DFT results

When Mg on Si's site next to P on C's site in 4H-SiC (space group P63mc) (4H polytype, charge -1, C3v symmetry) is calculated with PBEsol at r2SCAN's lattice, the average distance between the defect Mg atom and 3 neighboring C atoms is 2.040 angstrom.